[SevenNet-l3i5 (machine-learned potential)] Ge2Si (I4/mcm) (remark: without LO-TO splitting): highest Γ-point phonon frequency = 164 1/cm
[SOGGA] BeHg3SeTe3 (Pmm2) (remark: without LO-TO splitting): highest Γ-point phonon frequency = 458 1/cm
[DFT (LDA)] GePb3 (I-42d) (remark: without LO-TO splitting): highest Γ-point phonon frequency = 185 1/cm
[SG4] Cu2Hf (P6/mmm), +2.25% (0001) biaxial strain, out-of-plane dimension fixed (remark: without LO-TO splitting): highest Γ-point phonon frequency = 218 1/cm
[DFT-PBEsol] AlB2N3 (I-4m2), -0.5% biaxial strain parallel to (001) (remark: without LO-TO splitting): highest Γ-point phonon frequency = 1114 1/cm
[DFT-PBEsol] PtPdH6 (R-3), +1.6% biaxial strain parallel to (10-10) (remark: without LO-TO splitting): highest Γ-point phonon frequency = 1986 1/cm
[r²SCAN+D3(BJ)] IrCrTe (Cmcm), shear strain of +1.2% between the [010] and [001] directions (remark: without LO-TO splitting): highest Γ-point phonon frequency = 350 1/cm
[hybrid DFT (HSE06)] Zn3Cd2S2Se3 (R3m), +2% biaxial strain parallel to (11-20) (remark: without LO-TO splitting): highest Γ-point phonon frequency = 311 1/cm
[PET-OMat-S (machine-learned potential)] SnHgCu2S4 (I-42m), uniaxially strained by -2% along [110] (remark: without LO-TO splitting): highest Γ-point phonon frequency = 323 1/cm
[rVV10] Mo3S4SeTe (Cm), under an applied pressure of 6 GPa (remark: without LO-TO splitting): highest Γ-point phonon frequency = 427 1/cm
[DFT (r2SCAN)] C (Fd-3m), -3% biaxial strain parallel to (110) (remark: without LO-TO splitting): highest Γ-point phonon frequency = 1440 1/cm; vs measured: unstrained C (diamond, Fd-3m): highest zone-centre phonon 1332 cm⁻¹ (single crystal, Raman)
[SevenNet-l3i5 (machine-learned potential)] InNaK2F6 (I4/m), keeping the Rb2NaInF6 lattice (remark: without LO-TO splitting): highest Γ-point phonon frequency = 453 1/cm
[hybrid DFT (HSE06)] AgCa (Cmcm) (remark: without LO-TO splitting): highest Γ-point phonon frequency = 169 1/cm
[DFT-PBEsol] Mo2Nb3 (I4/mmm) (remark: without LO-TO splitting): highest Γ-point phonon frequency = 241 1/cm
[SevenNet-l3i5 (machine-learned potential)] ZnBaOS (P6_3mc) (remark: without LO-TO splitting): highest Γ-point phonon frequency = 560 1/cm
[DFT-PBEsol] baddeleyite-type NbNO (remark: without LO-TO splitting): highest Γ-point phonon frequency = 794 1/cm